Calculated properties

binary-encounter-Bethe (BEB) theory on Hartree-Fock orbitals with an ωB97M-V threshold predicts that gaseous Te(SH)2 (name: bis(sulfanyl)tellurium) (remark: not checked against measurements) has a Maxwellian electron-impact ionization rate coefficient at Te = 2 eV of 7.2e-16 m³/s, a Maxwellian electron-impact ionization rate coefficient at Te = 3 eV of 4.9e-15 m³/s, a Maxwellian electron-impact ionization rate coefficient at Te = 5 eV of 2.6e-14 m³/s and a Maxwellian electron-impact ionization rate coefficient at Te = 10 eV of 1.1e-13 m³/s.

r²SCAN predicts that B2 PdCu [Pm-3m] (after r2SCAN structural relaxation) has a G/A (ballistic) across (001) of 0.824 ×10¹⁵ S/m², a G/A (ballistic) across (110) of 0.721 ×10¹⁵ S/m² and a G/A (ballistic) across (111) of 0.758 ×10¹⁵ S/m².

r2SCAN+rVV10 predicts that TiO₂:Ta (rutile, 4 Ta_Ti and 1 V_Ti in 12 formula units) (configuration: lowest-energy found, stress: none, space group: Pm) (remark: not checked against measurements; the rutile cell can't hold a distortion that may lower it) has a mean bond distance around Ti of 1.947 Å, a shortest Ti bond length of 1.813 Å, an effective number of nearest neighbors around Ti of 5.6, a maximum displacement of titanium atoms from their ideal sites of 0.16 Å, a mean bond distance around Ta of 1.965 Å and a shortest Ta bond length of 1.843 Å.

optB88-vdW//rev-vdW-DF2 gives SiCl₂OC(CH₃)(CHC(CH₃)(O))* on mixed Ni/Si-terminated NiSi(111) (remark: the same calculation in rev-vdW-DF2 missed its lab check; the surface itself rearranges) a ΔE_form against gas-phase CH₄, H₂O, SiH₄, HCl and H₂ of 0.13 eV.

r2SCAN+rVV10 gives one lead atom on an unsupported 1H-WSe₂ monolayer with a pair of selenium vacancies stacked directly above one another in the two faces (adsorption minimum, periodically repeated 79-atom sheet) an ε_HOMO relative to E_vac on the atom's side of -4.73 eV and a LUMO energy relative to the vacuum level on the atom's side of -4.09 eV.

PBE0-D3(BJ)/SMD//B3LYP-D4 predicts that the aqueous cleavage of the Si-C bond of SiF3-CH3 (a cluster model of a low-k organosilicate) by OH⁻ (no further explicit waters, etchant at 1 mol/L, associative path) (remark: this method missed its lab check; with so few waters the separated reactants lie too high, so the etchant seems too reactive) has a G(reactant complex) − G(separated reactants) at 25 °C of 19.2 kJ/mol, a Gibbs free energy change at 25 °C from the separated reactants to transition state 1 (Si-O bond-forming step) of 27.3 kJ/mol, a ΔGIM relative to the sum of the isolated reactants (adduct intermediate, T = 25 °C) of -97.1 kJ/mol, a free energy of the second transition state (Si–C bond breaking and hydrogen transfer) relative to the isolated reactants at 25 °C of 46.7 kJ/mol and a product-complex free energy at 25 °C, referenced to the free reactants of -155.1 kJ/mol.

RPBE on r2SCAN+rVV10 geometries predicts that one Hf atom on free-standing graphene with a divacancy whose 4 rim atoms each carry one H (remark: not checked against measurements; leaving the opening costs more; a lower state that displaces an atom of the sheet isn't counted) has a ΔE‡ for passage through the sheet from the most stable site of 1.51 eV.

LAK on r2SCAN geometries gives an O atom (bonded to 2 In and 2 Ga; 3.81 Å from the defect) at interstitial H (charge -1; as a hydroxyl; nearest metals Ga at 2.4 Å, In at 2.5 Å, Ga at 2.6 Å, In at 2.6 Å and In at 2.7 Å) in amorphous In-Ga oxide (In:Ga = 2:1) (remark: such values missed their lab check; a learned potential made the glass; metals trap two of the electrons, and in HSE06 such forms are almost never as stable as charge +1; the sign means little, as η is near 1) a ¹⁷O quadrupolar coupling constant C_Q of 3.01 MHz.

PBEsol gives CaTl3 [Pm-3m] (r2SCAN structure) a ρ₀ × λ, isotropic constant electron mean free path of 9.77 ×10⁻¹⁶ Ω m².

B3LYP-D4/C-PCM gives the first intermediate of Si–Ge bond scission in SiH₂(OH)-GeH₃ (SiGe cluster model) by aqueous HF₂⁻ (3 further explicit waters, etchant at 1 mol/L, associative path; at this point: adduct) a silicon–germanium separation along the bond to the leaving group of 2.403 Å, a silicon–fluorine distance in the new bond of 1.805 Å and an angle between the newly bound group and the leaving group at the reaction center of 90 °.

r²SCAN gives a Zn atom (bonded to 4 O; 2.59 Å from the defect) at interstitial H (charge -1; as a hydroxyl; nearest metals Ga at 2.3 Å, Zn at 2.4 Å, Zn at 2.5 Å, Zn at 2.6 Å and Zn at 2.6 Å) in amorphous phase of In-Ga-Zn-O with 1:3:6 cation stoichiometry (remark: not checked against measurements; a learned potential made the glass; metals trap two of the electrons, and in HSE06 such forms are almost never as stable as charge +1; includes a lasting rearrangement of the glass; without the cell's charged background, about 0.2 eV higher per unit of positive charge; with the core hole its sign may differ) a Zn 1s binding energy shift in the initial-state approximation, relative to the Zn mean in the pristine film of -0.07 eV and a defect-induced initial-state shift in the Zn 1s binding energy of the same atom of -0.05 eV.

optB88-vdW//rev-vdW-DF2 predicts that CH₃NCCH adsorbed on the (010) surface of ScSi with mixed Sc/Si termination (lattice parameters c < a < b) (remark: the same calculation in rev-vdW-DF2 missed its lab check) has a formation energy taking CH₄(g), NH₃(g) and H₂(g) as reference states of 2.43 eV.

BEEF-vdW on rescaled rev-vdW-DF2 geometries predicts that one I atom replacing one Si atom 4.5 Å under the Si-terminated (011) face of IrSi (axes chosen so that b < a < c) (remark: the same calculation in rev-vdW-DF2 missed its lab check on pure metals; a whole plane shifted sideways, so it may depend on the slab's size) has an energy to replace one silicon atom with iodine, referred to gaseous HI less half a molecule of H₂ and to solid silicon of 3.63 eV.

rev-vdW-DF2 predicts that outward hopping of F atoms at the IrAl(110) surface with Al/Ir termination (2.0 F atoms/nm², from the lowest-energy site at a depth of 2.15–4.3 Å to the lowest-energy site within 2.15 Å below the surface) (remark: not checked against measurements) has an overall barrier height excluding zero-point energy of 0.02 eV, a zero-point energy correction to the barrier of -0.01 eV and a pre-exponential factor at 300 °C of 5.5e+12 s⁻¹.

LDA predicts that wurtzite ZnO with Be on 41.7% of the cation sites (stress-free, one quasi-random Zn28Be20O48 cell, uniform polarization reversal through the layered hexagonal structure) (remark: the same calculation in r2SCAN+rVV10 missed its lab check; real films switch at far lower fields) has an intrinsic switching field from the maximum slope of the energy path, forward of 32.4 MV/cm and a backward-switching intrinsic Ec, from the steepest gradient of the energy–polarization path of 33.5 MV/cm.

PBE0-D3(BJ)//ωB97X-D3(BJ) gives the gas-phase dissociative ionization e⁻ + MoCl(NCMe)2 → Mo(NCMe)2 + Cl⁺ + 2 e⁻ (NCMe: acetonitrile) (remark: not checked against measurements) a thermodynamic threshold (T = 0 K) of 17.57 eV.

r2SCAN+rVV10 gives perovskite SrZrO3 ((001) film at -3% biaxial strain, space group P21/m, pseudocubic axes a ≤ b) (remark: this method missed its lab check; r2SCAN+rVV10 missed a lab check of how strain shifts anatase's soft mode) a soft-mode frequency ωs in the a direction of 149 cm-1, a b-axis soft-mode frequency of 80 cm-1, a frequency of the soft mode polarized along c of 80 cm-1, an a-axis soft-mode contribution normalized to the a-axis ionic dielectric constant of 0.16, a fractional soft-mode contribution to ε_ion along b of 0.18 and a fraction of the c-axis ionic permittivity due to the soft mode of 0.37.

scalar-relativistic ωB97M-V predicts that the Cu–Zr pair (neutral atoms, isolated) (collision: head-on, energy: CM frame, electronic state: lowest found) (remark: not checked against measurements) has a turning-point distance for a collision energy of 1000 eV of 0.604 Å and a turning-point distance for a collision energy of 3000 eV of 0.4229 Å.

r2SCAN + dilute-defect thermodynamics with r2SCAN vibrations gives interstitial Al (Alᵢ) in Al₈Mo₃ [C2/m] (lowest-energy non-dumbbell interstitial found, in an open site, β = 101°) (remark: not checked against measurements; uses lower magnetic states in which it wasn't relaxed) a log10 ceq (per lattice site) at 400 °C, stoichiometric composition of -27.6, a lg cd at thermal equilibrium, 400 °C, +0.2 at.% Al off stoichiometry, cd per lattice site of -24.4 and a lg cd at thermal equilibrium, 400 °C, +0.2 at.% Mo off stoichiometry, cd per lattice site of -30.5.

r2SCAN on r2SCAN+rVV10 geometries gives a surface O atom (bonded to Si, and to Si of the adsorbate; 0.1 Å above the adsorbate-free surface's top heavy atom) beside the adsorbed product of the step O-SiH2(NEt2)* + N2O → O-SiH(NEt2)(OH)* + N2 (earlier: SiH2(NEt2)2 binds at O-H and loses NEt2 as HNEt2) on low-cristobalite SiO₂ (101) facet terminated by single silanols at 4.9/nm² (coverage 0.61 × 10¹⁴ cm⁻²) (remark: the product may have lower forms) a Q_Bader of O (ground state) of -1.63 e and a final-state partial charge on O from Bader analysis, including the charge of the core hole of -0.91 e.

r2SCAN on r2SCAN+rVV10 geometries predicts that an O atom (bonded to 3 Al of the surface) of adsorbed atomic O on adsorbate-free Al(111) (coverage 0.91 × 10¹⁴ cm⁻²) has a Q_Bader of O (ground state) of -1.77 e, a final-state partial charge on O from Bader analysis, including the charge of the core hole of -1.08 e and a Bader electrons gained by the adsorbate upon core-hole creation (overestimates the charge transfer) of 0.31.

ωB97M-V/SMD//B3LYP-D4 with no outer waters gives [Fe(NH₃)₃(H₂O)₃]³⁺(aq) (oct., spin mult. 6) a HOMO energy of -11.689 eV, a lowest virtual orbital energy εL (possibly a diffuse state) of -2.194 eV, a continuum solvation energy of -1870.3 kJ/mol and a total dipole moment (COM origin) of 2.42 D.

r2SCAN+rVV10//rev-vdW-DF2 predicts that the reaction cyclo[CH2CH2CH2CH2CH2CH2]* → cyclo[CH2CH2CH2CH2CH2CH]* + H* on Al-terminated RuAl(100) (remark: not checked against measurements) has an energy change of the surface reaction, each species adsorbed on its own of 0.31 eV.

PBEsol ΔSCF on HSE06 geometries predicts that an O atom (bonded to 1 Al at 1.82 Å, 1 Ga at 1.91 Å and 1 In at 2.25 Å; 0.8 Å into the amorphous Al2O3 from the interface) in a stack of Al₂O₃/cation-terminated In₀.₅Ga₀.₅As(001) (remark: atoms' shifts narrowly missed their lab check; one small model of the interface; the alloy is an ordered stand-in) has a core-level shift (CLS) of O 1s from its mean binding energy at interior sites of the amorphous Al₂O₃ of -0.48 eV, an initial-state O 1s core-level shift with respect to the average line position inside the a-Al₂O₃ of 1.00 eV and a final-state term of ΔEB(O 1s) relative to the mean line inside the a-Al₂O₃ of -1.48 eV.